| Formula | System | Theory | Remark | C_Q (e²qQ/h) of ¹⁷O [MHz] |
|---|---|---|---|---|
| low-density a-InGaZnO₄ (ρ = 4.75 g/cm³) | O atom (bonded to 4 In; 3.36 Å from the defect) at interstitial H (charge -1; as H on metal; nearest metals Zn at 1.7 Å, In at 2.2 Å, In at 2.2 Å, Ga at 2.9 Å and In at 3.3 Å) | LAK on r2SCAN geometries | such values missed their lab check; a learned potential made the glass; usually not the lowest form at this charge; includes a lasting rearrangement of the glass | 3.47 |